DFT results

- monoclinic Ag4Nb in C2/m, on the lattice of VAg4: PBEsol ⟨d_NN⟩ 2.822 angstrom, mean Nb-site bond distance (CN = 12) 2.841 angstrom
- orthorhombic Pt2BaSi in Pmmn: r2SCAN density of states within about 0.2 eV of the Fermi energy 0.345 states/eV per atom
- triclinic CdGePSb in P1, P1 order with 58% unlike pairs: MACE-MPA-0+D3(BJ) (machine-learned potential) enthalpy of formation 0.0 eV atom⁻¹
- trigonal HfW2S5Te in P3m1: r2SCAN (remark: doubtful: it includes the strain energy of another functional's geometry) enthalpy of formation -0.9 eV atom⁻¹
- rhombohedral Li5HF4 in R-3m, +1.5% biaxial strain in the (0001) plane: r2SCAN electron band mass 0.74 m0
- trigonal VTi3S3Se5 in P3m1: rev-vdW-DF2 enthalpy of formation -1.0 eV atom⁻¹
- trigonal TlSrO6I in P312: r²SCAN-L enthalpy of formation -1.2 eV atom⁻¹
- tetragonal CrCs2ClBr5 in I4mm, no spin: AM05 (remark: doubtful: it includes the strain energy of another functional's geometry) total energy with respect to the ferromagnetically initialized calculation 842.8 meV per Cr atom
- pyrite-type zinc dioxide: r2SCAN median optical transition energy E_med 10.06 eV
- monoclinic WMoZrO8 in Cm, +1.5% uniaxial strain along [010], other dimensions held: GW (G0W0@HSE06) calculated E_gap 5.0 eV
- 1T-PdSe2 in P-3m1, +1% uniaxial strain along [1-100]: WC density of states within about 0.2 eV of the Fermi energy 0.421 states/eV per atom, ⟨v_F⟩ 5.735 10⁵ m/s, energy relative to the unstrained structure 0.762 meV/atom, uniaxial tensile stress (negative in compression) 0.826 GPa
- monoclinic Cu11Co in C2/m: PBEsol+DMFT largest paramagnetic-state d-shell local moment at long times 1.211 Bohr magnetons, maximum instantaneous local moment of a d shell 1.675 Bohr magnetons, mass enhancement m*/m 2.522
- tetragonal ordered SnS0.5Te0.5 in P4/mmm: r²SCAN+rVV10 energy relative to the Amm2 phase 43.48 meV/atom
- rhombohedral NbSeSH in R3m, -4.5% uniaxial strain along [11-20]: PBEsol+DMFT largest paramagnetic-state d-shell local moment at long times 0.000 Bohr magnetons, maximum instantaneous local moment of a d shell 1.653 Bohr magnetons
- monoclinic Bi2HfAgTe4 in P2/m, at 2 GPa: PBEsol V/N 28 A^3/atom
- Mn5Co3B8 in Cm: PET-OMat-S (machine-learned potential) lowest q = 0 optical phonon frequency ν_opt (minus sign if imaginary) 140.2 cm^-1
- orthorhombic ordered Sc0.25In0.5Ga0.25N in Cmmm: HLE16 (remark: doubtful) direction-averaged hole mass m_h (harmonic mean) 0.733 m0
- monoclinic FeNbTa4 in C2/m: HSE06 enthalpy of formation 0.0 eV atom⁻¹
- tetragonal AgNi5Se in P4/mmm: SevenNet-0 (machine-learned potential) elastic stiffness constant C44 49.96 GPa, VRH Poisson's ratio 0.366, v_L (polycrystal) 4.727 km s⁻¹, polycrystalline transverse sound velocity 2.174 km s⁻¹, Debye temperature from elastic wave velocities 312.9 K
- Mg2Cd3S3Se2 in Imm2, -0.5% uniaxial strain along [001]: PBEsol V/N 25 A^3/atom
- Ba4NiAgO8 in Cmmm, +2% uniaxial strain along [100]: r2SCAN V/N 16 A^3/atom
- LaRuGe in P4/nmm: optB88-vdW density of states within about 0.2 eV of the Fermi energy 0.790 states/eV per atom
- orthorhombic CuAuPtSc in Pmmm, +0.75% biaxial strain in the (001) plane: LDA density of states within about 0.2 eV of the Fermi energy 0.705 states/eV per atom, ⟨v_F⟩ 3.673 10⁵ m/s
- hexagonal SnIn2Fe6Sb in P-6m2: GAM net magnetic moment μ 1.6 μB/atom